{"compound": "Cmcm InVO4(010) on P4/nbm BaAl2Te4(100)", "method": "r2SCAN+rVV10 with HSE06 band edges", "valence-band offset (film minus the substrate) [eV]": -2.71, "conduction-band offset (film minus the substrate) [eV]": -0.0746}
{"compound": "Ir solute in Cu at 550 K", "method": "r2SCAN", "grain-boundary segregation free energy ΔG_seg [eV]": -0.124, "segregation energy at the most favourable site [eV]": -0.261, "solute-induced volume change ΔV per solute atom [Å^3]": 3.79}
{"compound": "Fm-3m BaF2(110) on F-43m CdS(110)", "method": "r2SCAN+rVV10", "work of separation per unit area [J m-2]": 0.663, "smallest cross-interface atomic separation [angstrom]": 2.30, "potential step due to the interface dipole [eV]": -2.03}
{"compound": "NdTe(100) (Fm-3m) on a BaS(100) (Fm-3m) substrate", "method": "r2SCAN+rVV10 with HSE06 band edges", "remark": "this method failed a lab check: a barrier's change between two metals on one substrate; 4f levels left out", "n-SBH [eV]": 0.157, "p-SBH [eV]": 2.91}
{"compound": "NaCl(100) (Fm-3m)/GaP(100) (F-43m)", "method": "r2SCAN+rVV10 with HSE06 band edges", "valence-band offset (film minus the substrate) [eV]": -3.36, "conduction-band offset (film minus the substrate) [eV]": 1.11}
{"compound": "film of InAs(100) (F-43m) on Cu2ZnGeTe4(001) (I-4)", "method": "r2SCAN+rVV10", "work of separation per unit area [J m-2]": 1.42, "smallest cross-interface atomic separation [angstrom]": 2.35}
{"compound": "TiIr3(100) (Pm-3m) on a ZnS(100) (F-43m) substrate, coincidence cell 2", "method": "r2SCAN+rVV10 with HSE06 band edges", "remark": "this method failed a lab check: a barrier's change between two metals on one substrate", "n-SBH [eV]": 1.84, "p-SBH [eV]": 1.56}
{"compound": "P63mc MgTe(11-20) on Pm-3m TlCl(100)", "method": "r2SCAN+rVV10", "work of separation per unit area [J m-2]": 0.345, "smallest cross-interface atomic separation [angstrom]": 2.47, "potential step due to the interface dipole [eV]": 1.58}
{"compound": "film of CdBr2(0001) (P63mc) [4H polytype] on InP(111)A (F-43m), coincidence cell 2", "method": "r2SCAN+rVV10", "smallest cross-interface atomic separation [angstrom]": 3.23, "potential step due to the interface dipole [eV]": -0.224}
{"compound": "WC(10-10) (P-6m2) on a MgO(100) (Fm-3m) substrate", "method": "r2SCAN+rVV10 with HSE06 band edges", "remark": "this method failed a lab check: a barrier's change between two metals on one substrate", "n-SBH [eV]": 4.13, "p-SBH [eV]": 2.56}
{"compound": "zinc chromium selenide ZnCr5Se8", "space_group": "F-43m", "system": "(1 0 0)-oriented surface", "method": "r2SCAN", "surface formation energy [J m-2]": 0.66}
{"compound": "Im-3m Fe(110) on Cmc21 BaZnF4(010)", "method": "r2SCAN+rVV10", "remark": "this method failed a lab check: work of separation", "work of separation per unit area [J m-2]": 0.673}
{"compound": "RuO2(101) (P42/mnm) on an InP(110) (F-43m) substrate", "method": "r2SCAN+rVV10 with HSE06 band edges", "remark": "this method failed a lab check: a barrier's change between two metals on one substrate", "n-SBH [eV]": 0.493, "p-SBH [eV]": 0.889}
{"compound": "InAs/In0.75Al0.25As0.125P0.875 on a (001) In0.75Al0.25As substrate", "method": "HSE06+SOC", "conduction-band offset (second layer minus the first layer) [eV]": 0.734, "valence-band offset (first layer minus the second layer) [eV]": 0.410, "computed Eg(first layer) [eV]": 0.316, "computed Eg(second layer) [eV]": 1.46}
{"compound": "film of ZrO2(101) (P42/nmc) on HfS2(0001) (P-3m1)", "method": "r2SCAN+rVV10", "work of separation per unit area [J m-2]": 0.426, "smallest cross-interface atomic separation [angstrom]": 3.13, "potential step due to the interface dipole [eV]": 0.675}
{"compound": "Ge/AlP0.5625As0.4375 on a (110) GaAs substrate", "method": "HSE06+SOC", "valence-band offset (first layer minus the second layer) [eV]": 1.43, "computed Eg(first layer) [eV]": 0.711, "computed Eg(second layer) [eV]": 1.99}
{"compound": "Fm-3m K2Te(111) on P42/ncm AuBr(001)", "method": "r2SCAN+rVV10", "work of separation per unit area [J m-2]": 0.220, "smallest cross-interface atomic separation [angstrom]": 3.23, "potential step due to the interface dipole [eV]": -0.845}
{"compound": "film of Pt(111) (Fm-3m) on ScTaO4(110) (P2/c)", "method": "r2SCAN+rVV10", "smallest cross-interface atomic separation [angstrom]": 2.08, "potential step due to the interface dipole [eV]": 0.979}
{"compound": "F-43m CdS(110) on P21/c As2S3(010), fit 2", "method": "r2SCAN+rVV10", "work of separation per unit area [J m-2]": 0.235, "smallest cross-interface atomic separation [angstrom]": 3.12, "potential step due to the interface dipole [eV]": 0.205}
{"compound": "film of SiO2(10-10) (P3221) on Zn2PN3(100) (Cmc21)", "method": "r2SCAN+rVV10", "smallest cross-interface atomic separation [angstrom]": 1.76}
{"compound": "Ti3AlC2(0001) (P63/mmc) on a GaN(111)A (F-43m) substrate", "method": "r2SCAN+rVV10 with HSE06 band edges", "remark": "this method failed a lab check: a barrier's change between two metals on one substrate", "n-SBH [eV]": 1.41, "p-SBH [eV]": 1.59}
{"compound": "film of KBr(100) (Fm-3m) on Rb2S5(001) (P212121)", "method": "r2SCAN+rVV10", "work of separation per unit area [J m-2]": 0.278, "smallest cross-interface atomic separation [angstrom]": 3.32, "potential step due to the interface dipole [eV]": -0.0470}
{"compound": "monolayer phosphorene on Mg(0001)", "method": "r2SCAN+rVV10 with HSE06 band edges", "remark": "this method failed a lab check: a barrier's change between two contacts, against spectra", "n-SBH [eV]": 0.316, "p-SBH [eV]": 1.20}
{"compound": "Ir(100) (Fm-3m) on a SrHfO3(010) (Pnma) substrate, coincidence cell 3", "method": "r2SCAN+rVV10 with HSE06 band edges", "remark": "this method failed a lab check: a barrier's change between two metals on one substrate", "n-SBH [eV]": 2.87, "p-SBH [eV]": 2.88}